DFT results

With r2SCAN, we obtain for Zr3GaC (space group Pm-3m) a net magnetic moment μ of 0.00 Bohr magnetons per atom. With r2SCAN, we obtain for Sm2CdSb4 (space group P-4m2) (remark: 4f moments left out) a net magnetic moment μ of 0.00 Bohr magnetons per atom. With r2SCAN, we obtain for SrMg4Ga2 (space group Cmmm) a net magnetic moment μ of 0.00 Bohr magnetons per atom. With r2SCANh, we obtain for Y2Mo3O12 (yttrium molybdate) (space group Pba2) a net magnetic moment μ of 0.00 Bohr magnetons per atom.